| formula | space group | method | result |
|---|---|---|---|
| MgCoMn$_3$O$_8$ | C2/m, monoclinic | r2SCAN+U | electron density of states mass 0.91 m_e; effective density of conduction states at 300 K 2.2e+19 per cm³; distance to the next conduction band of its spin 1.59 eV; distance to the conduction bottom of the other spin 0.62 eV; hole mass 1.4 m_e; hole density of states mass 0.93 m_e |
| LiAgZn₂F₈ | No. 65 | r2SCAN meta-GGA | electron density of states mass 6.2 m_e; effective density of conduction states at 300 K 3.8e+20 per cm³; hole mass 2.1 m_e; hole density of states mass 9.6 m_e; effective density of valence states at 300 K 7.5e+20 per cm³; distance to the next valence band 0.14 eV |
| BaCaFeF$_7$ | P2$_1$/c, monoclinic | r2SCAN+U | electron density of states mass 33 m_e; effective density of conduction states at 300 K 4.8e+21 per cm³; distance to the next conduction band of its spin 0.00 eV; hole density of states mass 26 m_e; effective density of valence states at 300 K 3.3e+21 per cm³; distance to the next valence band of its spin 0.00 eV |
| pyrite-type GeN$_2$ | - | r2SCAN meta-GGA | electron density of states mass 2.2 m_e; effective density of conduction states at 300 K 8.2e+19 per cm³; distance to the next conduction band 1.09 eV; hole mass 0.56 m_e; hole density of states mass 2.2 m_e; effective density of valence states at 300 K 8.3e+19 per cm³ |
| Cs3Y3ZrS8 | R-3m | r2SCAN+rVV10 | electron density of states mass 0.64 m_e; effective density of conduction states at 300 K 1.3e+19 per cm³; distance to the next conduction band 0.26 eV; hole mass 0.92 m_e; hole density of states mass 2.2 m_e; effective density of valence states at 300 K 8.2e+19 per cm³ |
| MgNb$_4$VO$_{12}$ | P1, triclinic | r2SCAN+U | electron density of states mass 3.4 m_e; effective density of conduction states at 300 K 1.6e+20 per cm³; distance to the next conduction band of its spin 0.01 eV; hole density of states mass 23 m_e; effective density of valence states at 300 K 2.8e+21 per cm³; distance to the next valence band of its spin 0.01 eV |
| InAsS3 | Pnma | r2SCAN+rVV10 | electron density of states mass 1.2 m_e; effective density of conduction states at 300 K 3.2e+19 per cm³; distance to the next conduction band 0.05 eV; hole mass 1.3 m_e; hole density of states mass 5.4 m_e; effective density of valence states at 300 K 3.2e+20 per cm³ |
| EuSc₃(BO₃)₄ | No. 15 | r2SCAN meta-GGA | electron density of states mass 13 m_e; effective density of conduction states at 300 K 1.2e+21 per cm³; distance to the next conduction band of its spin 0.00 eV; distance to the conduction bottom of the other spin 4.00 eV; hole mass 4.1 m_e; hole density of states mass 4.0 m_e |